| Crystal | Symmetry | System | Functional | Remark | Result |
|---|---|---|---|---|---|
| orthorhombic HfO2 | Pca2_1 | nitrogen–scandium defect pair (N_O–Sc_Hf), charge +3, spin 1/2, on the O site with 3 Hf at a mean 2.10 Å, about C1 symmetry, nucleus: Hf with 7 O at 2.08 to 2.30 Å, 3.05 Å from the atom with the most spin | hybrid DFT (HSE06) | the electron may be partly the host's own; the isotropic part lacks core polarization | ¹⁷⁷Hf isotropic hyperfine parameter a_iso 26.0 MHz; dipolar ¹⁷⁷Hf hyperfine coupling constant T (A∥ = a_iso + 2T) 3.26 MHz |
| bare α-Al2O3(0001) | - | etch step HBr(g) → Br (on 1 Al) + H (on 1 O), with the surface's O-Al and O-Al formed (HBr splitting its H-Br bond, starting over Al and O), 1.37 nm² cell | r²SCAN+rVV10 | - | change in zero-point energy from the separated reactants to the product 0.18 eV |
| clausthalite (PbSe) | - | molybdenum dopant on a lead site | r²SCAN+rVV10 | the spin is unsure | unpaired electron number in the q = +2 state 2; unpaired electron number in the q = +1 state 3; local magnetic moment on the Mo atom in charge state +2, within its PAW sphere 2.08 μB; local magnetic moment on the Mo atom in charge state +1, within its PAW sphere 2.55 μB |
| loss of one H atom from adsorbed HN(CH3)2 to the Si/Ti-terminated Ti5Si3(0001) surface, leaving N(CH3)2* and H* | - | - | harmonic transition-state theory on optB88-vdW//rev-vdW-DF2 | the same calculation in rev-vdW-DF2 missed its lab check on barriers; the program warned about an electronic state | log10 k_fwd (s⁻¹) at 200 °C 6.9; log10 k_fwd (s⁻¹) at 300 °C 8.0; log10 k_fwd (s⁻¹) at 400 °C 8.9; log10 of the reverse reaction rate per site in s⁻¹ at unit coverages and 300 °C -5.9; reactive sticking coefficient at 300 °C (log10) 0.0 |